Simulation summary

| crystal | case | method | remark | thermochemical threshold at 0 K [eV] |
|---|---|---|---|---|
| gas-phase electron-impact dissociative ionization ICl + e⁻ → I⁺ + Cl + 2e⁻ | - | ωB97M-V//ωB97X-D3(BJ) | not checked against measurements | 12.36 |
| the gas-phase dissociative electron attachment e⁻ + Et2S2 → CH3CH2SSCH2⁻ + CH3 | parent molecule: diethyl disulfide | ωB97M-V//ωB97X-D3(BJ) | not checked against measurements | 2.08 |
| gas-phase DEA reaction Ge(O)H + e⁻ → GeH + O⁻ | - | CCSD(T)//ωB97X-D3(BJ) | not checked against measurements | 3.18 |
| the gas-phase ion-pair formation e⁻ + Mo(cod)(CO)2 → Mo(cod)(CO)⁻ + CO⁺ + e⁻ | cod: 1,5-cyclooctadiene | PBE0-D3(BJ)//ωB97X-D3(BJ) | not checked against measurements | 15.13 |
| gas-phase DEA reaction SiF2Cl + e⁻ → SiFCl + F⁻ | - | ωB97M-V//ωB97X-D3(BJ) | not checked against measurements | 1.06 |
| the gas-phase ion-pair formation e⁻ + CuEt → Cu⁻ + C2H5⁺ + e⁻ | - | B2GP-PLYP-D3(BJ)//ωB97X-D3(BJ) | not checked against measurements | 9.21 |
| gas-phase dissociative ionization e⁻ + B(vinyl)2 → B(vinyl) + C2H3⁺ + 2 e⁻ | - | PBE0-D3(BJ)//ωB97X-D3(BJ) | not checked against measurements | 13.12 |
| gas-phase dissociative ionization e⁻ + HfCl2(NMe2) → HfCl(NMe2)⁺ + Cl + 2 e⁻ | - | CCSD(T)//ωB97X-D3(BJ) | not checked against measurements | 11.79 |
| gas-phase ion-pair formation e⁻ + Mn(iPr-amd) → Mn⁺ + iPr-amd⁻ + e⁻ | iPr-amd: N,N'-diisopropylacetamidinato | PBE0-D3(BJ)//ωB97X-D3(BJ) | not checked against measurements | 8.27 |
| gas-phase dissociative electron attachment e⁻ + MgH(NMe2) → MgH⁻ + NMe2 | - | PBE0-D3(BJ)//ωB97X-D3(BJ) | not checked against measurements | 1.91 |
| Br⁺ fragment ion production via e⁻ + CaBr2 → CaBr + Br⁺ + 2e⁻ in the gas phase | - | PBE0-D3(BJ)//ωB97X-D3(BJ) | not checked against measurements | 16.04 |
| gas-phase ion-pair process e⁻ + TiCl(NH2)3 → TiCl(NH2)2⁺ + NH2⁻ + e⁻ | - | CCSD(T)//ωB97X-D3(BJ) | not checked against measurements; some of this molecule's thresholds have a large triples correction | 10.19 |
| gas-phase ion-pair formation e⁻ + CuCp(OH2) → CuCp⁻ + H2O⁺ + e⁻ | - | PBE0-D3(BJ)//ωB97X-D3(BJ) | not checked against measurements; a structure keeps a stray imaginary mode | 12.38 |
| gas-phase dissociative ionization e⁻ + B(SiMe3)Cl2 → BCl2⁺ + SiMe3 + 2 e⁻ | - | PBE0-D3(BJ)//ωB97X-D3(BJ) | not checked against measurements | 11.14 |
| gas-phase dissociative electron attachment e⁻ + GeCl(NMe2)2 → GeCl(NMe2) + NMe2⁻ | - | B2GP-PLYP-D3(BJ)//ωB97X-D3(BJ) | not checked against measurements | 0.49 |
| gas-phase dissociative ionization e⁻ + Ta(O)Me2 → Ta(O)Me⁺ + CH3 + 2 e⁻ | - | PBE0-D3(BJ)//ωB97X-D3(BJ) | not checked against measurements | 10.63 |